HSE06-D3//r2SCAN+rVV10 run on NO/Si(100)-(2×1) with NH₂ and H on opposite ends of each dimer and every NH₂ on the same side of the row, coverage 0.85 per nm², reacted: its N on 2 Si, inserted into a surface bond, and in the surface 1 Si-Si bond opened (remark: not checked against measurements; other products may be lower) finished: reactive chemisorption energy, gas-phase reference (negative = exothermic) = -1.65 eV
HSE06 on r2SCAN geometries run on amorphous InZnO_x (In/Zn = 5/1), O atom (neighbours Zn at 1.97 Å (which has 4 O), In at 2.10 Å (5 O), Zn at 2.10 Å (4 O), In at 2.33 Å (6 O); 1.61 Å from the defect) at an O vacancy (charge +2; the missing O was bonded to 1 In and 2 Zn; nearest metals Zn at 2.0 Å, Zn at 2.1 Å, In at 2.3 Å, Zn at 3.2 Å and In at 3.6 Å) (remark: such values missed their lab check; a learned potential made the glass; the sign means little, as η is near 1) finished: ¹⁷O quadrupole coupling constant (C_Q) = -2.74 MHz, asymmetry ηQ of the quadrupole coupling tensor = 0.87
ωB97M-V/SMD//B3LYP-D4 run on initial intermediate of Ge-Se bond oxidation by H₂O₂ in the GeSe cluster GeH₂(OH)-SeGeH₃ in water, 3 further explicit waters, etchant at 1 mol/L, multistep oxidation; at this point: with the bond whole after the oxidant has split finished: WBI of the Ge–Se bond to the leaving group = 0.69, central Ge atomic charge (IAO) = 0.90 e, IAO atomic charge on the departing Se atom = 0.52 e
PBEsol on r2SCAN+rVV10 geometries run on Mo(110)/w-Al₀.₆₇Sc₀.₃₃N(0001)/Mo(110) capacitor in short circuit, 8 cation planes thick, ordered alloy with zigzag chains of the rarer cation, bcc Mo strained to fit the film, abrupt single-domain model, with Sc in place of all the outermost cations at its top interface (remark: not checked against measurements; carriers spilled into the film in r2SCAN+rVV10, so barriers and fields reflect a pinned band edge, not the interface; such voltages were far off in lab checks, mostly with the wrong sign) finished: Vbi at D = 0 (top electron barrier minus bottom) = -0.28 V
RPBE//r2SCAN+rVV10 run on H-passivated 4H-SiC(0001), one H per surface Si, after H→Cl exchange of 9.2 atoms per nm², reaction H(surface) + HCl(g) → Cl(surface) + H2(g), 0.98 nm² surface cell (remark: r2SCAN+rVV10 missed its lab check on metals; a rebuilt layer, which a real surface needn't reach; on the hexagonally stacked one of this polytype's two terraces) finished: mean energy change of the reaction on going from zero to this coverage = -0.23 eV, mean reaction energy between 6.1 nm⁻² and this coverage = 0.23 eV
r2SCAN+rVV10 run on bare Ir(111), N atom (bonded to 2 C and Ta, and to Ir of the surface; one of 2 alike) of intact adsorbed Ta(NtBu)(NEt2)3, coverage 0.63 per nm² finished: smallest bonded N–C distance = 1.48 angstrom, d_max(N–C) = 1.49 angstrom, bond distance R(N–Ta) = 2.31 angstrom, r(N_ads–Ir_surf) = 2.18 angstrom, z coordinate relative to the highest non-hydrogen atom of the slab without adsorbate = 2.3 angstrom
RPBE run on diffusion of the pair of substitutional S and a vacancy on Si sites along the Σ3 (112)[1-10] symmetric tilt grain boundary in fluorite CoSi2 (remark: not checked against measurements) finished: energy barrier to migration along [1-10] = 1.44 eV, energy barrier to migration along [11-1] = 2.19 eV, lowest-direction migration energy relative to bulk = -0.29 eV, migration barrier in the easiest direction minus the bulk's, plus the segregation energy = -1.15 eV
r2SCAN run on amorphous InGaO_x (In/Ga = 1/1), O atom (bonded to 1 In and 2 Ga; 3.51 Å from the defect) at an O vacancy holding one H (charge +1; as H on metal; the missing O was bonded to 3 In and 1 Ga; nearest metals In at 2.5 Å, In at 2.5 Å, In at 2.7 Å, Ga at 2.7 Å and In at 3.0 Å) (remark: not checked against measurements; a learned potential made the glass; includes a lasting rearrangement of the glass; without the cell's charged background, about 0.2 eV higher per unit of positive charge; with the core hole its sign may differ) finished: initial-state O 1s binding energy relative to the average for oxygen in the defect-free film = 0.33 eV, O 1s binding energy shift without final-state effects, relative to the same atom in the absence of the defect = 0.39 eV
HISS run on 3C-GaP, Ag atom occupying a Ga lattice site (Ag_Ga), spin state with total moment 3 μB for defect charge +1 and 2 μB for defect charge 0 (remark: the spin is unsure; such barriers missed their lab check, and real ones can be far lower) finished: Eb,p (classical, CC diagram, q = 0 before capture) = 0.00 eV, hole capture barrier from Marcus theory (initial charge state 0) = 0.00 eV
HSE06//r2SCAN+rVV10 run on initially bare tetragonal SrTiO3(001), TiO2-ended, after replacing 14.9 O per nm² by S, reaction O(surface) + H2S(g) → S(surface) + H2O(g), 1.21 nm² cell (remark: not checked against measurements; a rebuilt layer, which a real surface needn't reach) finished: mean energy change of the reaction on going from zero to this coverage = 0.11 eV, mean reaction energy between 9.9 nm⁻² and this coverage = 0.31 eV
r2SCAN run on amorphous In-Zn oxide (In:Zn = 1:3), O atom (bonded to 3 Zn; 2.87 Å from the defect) at interstitial H (charge -1; as a hydroxyl; nearest metals Zn at 2.4 Å, Zn at 2.9 Å, In at 2.9 Å, Zn at 2.9 Å and In at 3.0 Å) (remark: such values missed their lab check; a learned potential made the glass; it may ionize in a larger cell; metals trap two of the electrons, and in HSE06 such forms are almost never as stable as charge +1; includes a lasting rearrangement of the glass) finished: ¹⁷O quadrupole coupling constant (C_Q) = 4.40 MHz, asymmetry ηQ of the quadrupole coupling tensor = 0.82
rev-vdW-DF2 run on hydroxyl-covered wurtzite-type ZnO(0001) with 5.6 bridged OH groups per nm², band of the O-H stretch of weakly hydrogen-bonded OH bonded to three Zn (one mode per cell) at the reacting site after the step O-H* + MoO2Cl2 → O-MoO2Cl* + HCl, cell area 1.1 nm² (remark: not checked against measurements; the slab has an unscreened polarization field; the product may have lower forms) finished: IR intensity per cell from the dynamic dipole normal to the surface = 9.3 km/mol
r2SCAN on PBEsol geometries run on Ru₅₀Nb₅₀ with an amorphous structure, from a melt-quench simulation (remark: a learned potential made the glass) finished: density of states at the Fermi level = 0.83 states/(eV atom)
r2SCAN+rVV10 run on α-quartz SiO₂(0001) surface with 9.7 F atoms/nm², etch step (*O)2SiF2 + H(g) → (*O)SiHF2 + *O• (H• breaking the Si-O back bond, from the Si side), 1.44 nm² surface cell (remark: one edge is a state of the slab's back) finished: pre-reaction highest occupied energy level of the slab with respect to vacuum = -9.36 eV, slab LUMO energy vs. vacuum before the reaction step = -2.79 eV
HSE06 run on ordered Hf₀.₅Zr₀.₅O₂ in Pc, Ta-O pair (Ta_Hf–Oᵢ), chemically ordered alloy, most stable configuration at every charge state (remark: it may have changed its form; not checked against measurements) finished: CTL (+1/-1) referenced to the valence band edge, -2% in-plane biaxial strain on (001) = 2.031 eV
rev-vdW-DF2 run on an adatom of Au on free-standing monolayer WSe2 (2H) under 2% biaxial compression (remark: its spin or shape changed in this method; not checked against measurements) finished: binding energy of the free neutral atom to the sheet (positive if bound) = 0.86 eV
rev-vdW-DF2 run on uncovered (0001) face of ruthenium, band of the in-plane vibration of H bonded to three Ru (mixed with the bend of CH bonded to two C and Ru; the lower in wavenumber of 2 such; 2 modes per cell) at the reacting site before the step C5H5* + H* → CpH (earlier: CpH dissociates at a bond to H), cell area 1.0 nm² (remark: not checked against measurements) finished: IR intensity per cell from the dynamic dipole normal to the surface = 0.0 km/mol
r2SCAN run on amorphous mixed oxide of indium, gallium and zinc in the atomic proportions 10:1:1, O atom (bonded to 3 In and 1 Zn; 3.66 Å from the defect) at an O vacancy with one H 2.5 Å away (charge -1; as H on metal; the missing O was bonded to 2 In and 1 Ga; the metals nearest to the vacant site are In at 1.4 Å, Ga at 1.6 Å, In at 2.2 Å, In at 3.2 Å and In at 3.5 Å) (remark: such values missed their lab check; a learned potential made the glass; metals trap two of the electrons, and in HSE06 such forms are almost never as stable as charge +1) finished: ¹⁷O quadrupole coupling constant (C_Q) = -4.42 MHz, asymmetry ηQ of the quadrupole coupling tensor = 0.63
HSE06 run on monoclinic HfO₂, W-H pair (W_Hf–Hᵢ), total magnetization (μB): 2 for q = -1, 1 for q = -2, metastable minimum for q = -1 finished: mass-weighted atomic displacement between the relaxed -1 and -2 charge states = 5.74 amu^½ Å, largest shift in atomic position between the relaxed -1 and -2 charge states = 0.57 angstrom
PBE0-D3(BJ) on r2SCAN+rVV10 geometries run on amorphous As₂Se₃ network, reaction Se-Se + H2 → Se-H + H-Se of one molecule with one Se-Se bond, at one 2.37 Å bond picked for a low product, with the attacked Se bonded to 1 Se and 1 As, and the leaving Se to 1 Se and 1 As at an angle of 97° to the bond (remark: barely checked against measurements; a learned potential made the glass; other bonds change too; probably about 0.2 eV too low, to judge by coupled cluster on molecules) finished: TS energy (relative to the isolated molecule and bare glass) = 1.94 eV, ΔE‡ relative to the molecule's lowest minimum beside the bond = 1.84 eV
r2SCAN on HSE06 geometries run on wurtzite AlN in P63mc, Si on Al's site next to Ti on Al's site, charge -1, spin 3/2, about C1 symmetry, nucleus: Al with 4 N at 1.82 to 1.91 Å, 3.32 Å from the atom with the most spin (remark: the isotropic part lacks core polarization) finished: a_iso(²⁷Al) = 9.60 MHz, ²⁷Al dipolar hyperfine coupling b (A∥ = a_iso + 2b) = 0.42 MHz
HSE06 run on monoclinic ZrO2 in P21/c, Al on Zr's site next to Sc on Zr's site, charge -1, spin 1/2, about C1 symmetry, nucleus: O with 1 Al at 1.86 Å and 2 Zr at 2.04 to 2.16 Å, 2.66 Å from the atom with the most spin (remark: this charge is never the stable one) finished: integrated p spin density inside the atomic PAW sphere = 0.026 electrons
PBE0-D3(BJ) run on gas-phase reaction CuCp(CNMe) → CuCp + CNMe, CNMe: methyl isocyanide (remark: this method missed its lab check) finished: reaction entropy at a temperature of 298 K and a pressure of 1 bar = 145 J/(mol K)
harmonic transition-state theory on r2SCAN+rVV10//rev-vdW-DF2 run on the reaction Rh(C2H4)2(acac)* + O* → Rh(C2H4)2* + CH3C(O)2CHC(CH3)O* on Rh(211) precovered with 7.9 O per nm², 1.78 nm² cell, acac: acetylacetonate (remark: the same calculation in rev-vdW-DF2 missed its lab check on clean surfaces' barriers; the surface itself rearranges; the layer rearranges into a higher form than its reference, and a lower one may exist; the barrier may be too high, as the path starts above the reactants' lowest state; only an estimate, as no saddle converged; the slab's lower magnetic state isn't used; may be too fast, as any rise to the separated fragments isn't counted) finished: log10 of the site-normalized forward rate constant in s⁻¹ at unit coverages, 200 °C = -15.1, log10 of the site-normalized forward rate constant in s⁻¹ at unit coverages, 300 °C = -10.2, log10 of the site-normalized forward rate constant in s⁻¹ at unit coverages, 400 °C = -6.8
r2SCAN run on amorphous mixed oxide of indium, gallium and zinc in the atomic proportions 5:1:6, In atom (with a share of the trapped electrons; neighbours O at 2.16, 2.23 and 2.29 Å; nearest metal Zn at 2.89 Å; 2.73 Å from the defect) at interstitial H (charge -1; as a hydroxyl; nearest metals Zn at 2.5 Å, Zn at 2.6 Å, Ga at 2.7 Å, In at 2.7 Å and In at 2.8 Å) (remark: not checked against measurements; a learned potential made the glass; it may ionize in a larger cell; metals trap two of the electrons, and in HSE06 such forms are almost never as stable as charge +1; includes a lasting rearrangement of the glass; without the cell's charged background, about 0.2 eV higher per unit of positive charge; with the core hole its sign may differ) finished: initial-state In 1s binding energy relative to the average for indium in the defect-free film = 0.38 eV, In 1s binding energy shift without final-state effects, relative to the same atom in the absence of the defect = -0.22 eV
HSE06 run on ferroelectric LiTaO₃, interstitial Fe (Feᵢ), μi = μi(pure element) for every species (remark: a lower state may be missing; a hybrid suits this metal reservoir poorly; not checked against measurements) finished: formation energy at the VBM for charge state 0 = 3.69 eV
r2SCAN ΔSCF on HSE06 geometries run on nitrided SiO2 on the polar faces of 4H-SiC, O atom (bonded to 3 Si at 1.76 to 1.79 Å; 4.5 Å from the defect's centre; 5.4 Å into the amorphous SiO2 from the interface at the Si face (0001) of 4H-SiC) at an O vacancy (charge +2; 2.3 Å into the amorphous SiO2 from the interface at the C face (000-1) of 4H-SiC) in a stack (remark: atoms' shifts narrowly missed their lab check; one small model of the interface; not converged with the cell's size) finished: O 1s CLS vs. the same atom with the defect absent = 3.53 eV
HSE06-D3(BJ)//r2SCAN+rVV10 run on La₂O₃ (0001) (hexagonal, hydroxylated, 10.0 OH/nm²), reaction OH* + H2O2 → OOH* + H2O (surface group's replacement), 1.20 nm² surface cell (remark: not checked against measurements) finished: pre-reaction adsorption energy, negative when bound = -1.25 eV, E(separated products, best site found) − E(separated reactants) = -0.53 eV
r2SCAN-D4//ωB97X-D3(BJ) run on oxidative addition reaction IrH(PF₃)₃ + HCl → IrH₂Cl(PF₃)₃ in the gas phase (remark: the same calculation in ωB97M-V missed its lab check on transition metals' reaction enthalpies) finished: ΔHr(T = 298 K) = -119.9 kJ/mol
r2SCAN run on zinc-blende AlAs in F-43m, Cu on Al's site, charge -2, atom: As with 1 Cu at 2.39 Å and 3 Al at 2.41 Å, 2.4 Å from the defect finished: ground-state q_Bader(As) = -1.79 e, shift in the QTAIM atomic charge of As from its value in the defect-free crystal = 0.23 e
r2SCAN run on RuAl in Pm-3m, vacancy-mediated migration of Ca, on the Al sublattice, in a pair with one Al vacancy (remark: not checked against measurements; an upper bound; activation energies built on it missed their lab check) finished: migration energy for three-dimensional diffusion = 3.78 eV, highest saddle-point energy for solute jumps, relative to the most stable solute–vacancy pair = 2.50 eV
RPBE run on O vacancy near the interface of SiO₂ on a Si₀.₅Ge₀.₅(001) layer strained to the Si lattice, 0.9 Å into the Si0.5Ge0.5 from interface 1, total charge 0, reaction: among the atoms of Si-Si + NH3, a step that breaks N-H and forms Si-H (remark: one path at one site in one model; not checked against measurements) finished: energy change of the reaction (products minus reactants) = -0.11 eV